{"formula": "Ru(0001), with a quarter layer of O in hcp hollows (2×2)", "case": "surface Ru atom (bonded to O and 9 Ru, and to N of the adsorbate; 0.9 Å below the adsorbate-free surface's top heavy atom) beside intact adsorbed ZrCp(NMe2)3, coverage 0.99 per nm²", "xc": "RPBE ΔSCF on r2SCAN+rVV10 geometries", "remark": "its lab check passed, but had no case like this", "core-level Ru 3d5/2 binding energy (from the Fermi level, calibrated to one measured line) [eV]": 280.13, "core-level Ru 3d5/2 binding-energy shift (relative to the substrate's own line) [eV]": 0.13}